Computed values

## wurtzite GaN (P63mc), Fe on Ga's site next to P on N's site, charge -1, spin 2, about Cs symmetry, nucleus: Ga with 4 N at 1.95 Å, 4.74 Å from the atom with the most spin
DD-PBE0 on HSE06 geometries results
remark: the isotropic part lacks core polarization
⁶⁹Ga isotropic hyperfine coupling: 12.4 MHz
⁶⁹Ga anisotropic hyperfine parameter b (A∥ = a + 2b): 0.84 MHz

## β-Ga2O3, lithium–fluorine complex (Li_Ga–F_O), charge +2, spin 3/2, on the Ga site with 4 O at a mean 1.84 Å and the O site with 4 Ga at a mean 2.01 Å, about Cs symmetry, nucleus: Ga with 6 O at 1.93 to 2.06 Å, 2.02 Å from the atom with the most spin, mean of 2 alike
DD-PBE0 on HSE06 geometries results
remark: the ground state is unsure; the isotropic part lacks core polarization
⁶⁹Ga isotropic hyperfine coupling: -20.8 MHz
⁶⁹Ga anisotropic hyperfine parameter b (A∥ = a + 2b): -0.22 MHz

## GaAs, silver atom occupying a gallium lattice site, charge -1, spin 1/2, about C1 symmetry, nucleus: Ga with 4 As at 2.43 to 2.47 Å, 2.43 Å from the atom with the most spin
hybrid DFT (HSE06) results
remark: sensitive to the k-mesh; the isotropic part lacks core polarization
⁶⁹Ga isotropic hyperfine coupling: -34.2 MHz
⁶⁹Ga anisotropic hyperfine parameter b (A∥ = a + 2b): 2.42 MHz